Computed values

* Bi2OS2 in C2/m: rVV10 (remark: doubtful) harmonic mean of the directional hole effective masses 1.799 m_0
* Ga₄In₂Te₅Se in Cm, two-dimensional (2D) nanosheet, 2 layers: r²SCAN+D3(BJ) harmonic mean of the directional hole effective masses 0.669 m_0
* PbPdF₆ in R3̄m: DFT-HSE06 (remark: doubtful) harmonic mean of the directional hole effective masses 2.158 m_0
* InAlPt₄Hf₄Sb₂ in I4̄: DFT-r2SCAN harmonic mean of the directional hole effective masses 0.451 m_0, modulus of rigidity (Hill average) 70.18 GPa, E_VRH 182.4 GPa, Hf₂Pt₂InSb–Hf₂Pt₂AlSb mixing energy (I4̄2d endmembers as reference) -1.112 meV/atom, Voigt-Reuss-Hill Poisson ratio ν_VRH 0.299, speed of sound (longitudinal, polycrystalline) 4.431 km s⁻¹
* BiCuBaSe₃ in P2₁/m: N12 (remark: doubtful) harmonic mean of the directional hole effective masses 1.356 m_0
* CdBr₂ in R3̄m, two-dimensional (2D) nanosheet, 2 layers: DFT (LDA) harmonic mean of the directional hole effective masses 0.784 m_0
* VTl₂Cl₃F₃ in Fmm2: DFT-r2SCAN harmonic mean of the directional hole effective masses 1.055 m_0, max. atomic spin moment ms 0.966 μ_B
* LaY₃O₆ in R3̄: LAK harmonic mean of the directional hole effective masses 1.977 m_0
* PtKCsTe₂ in Imm2: DFT-HSE06 harmonic mean of the directional hole effective masses 0.660 m_0, modulus of rigidity (Hill average) 7.56 GPa, E_VRH 20.40 GPa, Voigt-Reuss-Hill Poisson ratio ν_VRH 0.349, speed of sound (longitudinal, polycrystalline) 2.394 km s⁻¹, polycrystalline transverse sound velocity 1.154 km s⁻¹
* Ag₃NaFr₄S₄ in C2/m: DFT-HSE06 harmonic mean of the directional hole effective masses 1.175 m_0
* Ba3SrCa4Bi4S2 in Amm2: DFT-r2SCAN (remark: doubtful) harmonic mean of the directional hole effective masses 0.468 m_0
* AlIn₄P₄Sb in Imm2: N12 (remark: doubtful) harmonic mean of the directional hole effective masses 0.143 m_0
* SnZnCuNaS₄ in I4̄: HSEsol harmonic mean of the directional hole effective masses 0.610 m_0, Na₂ZnSnS₄–Cu₂ZnSnS₄ mixing energy (I4̄2m endmembers as reference) 30.49 meV/atom
* Mg₂SrF₆ in P3̄1m: DFT-PBEsol (remark: doubtful) harmonic mean of the directional hole effective masses 5.602 m_0
* Si₂Te₂I in P1̄: mTASK harmonic mean of the directional hole effective masses 0.611 m_0
* Li2TeI6 in R-3, sheet, 2 layers: PBEsol+D3(BJ) harmonic mean of the directional hole effective masses 2.698 m_0